When the gas-phase dissociative electron attachment e⁻ + Se(NHMe)(NEtMe) → Se(NEtMe) + NHMe⁻ is calculated with r2SCAN-D4//ωB97X-D3(BJ) (remark: not checked against measurements), the thermochemical threshold energy at 0 K is 1.51 eV.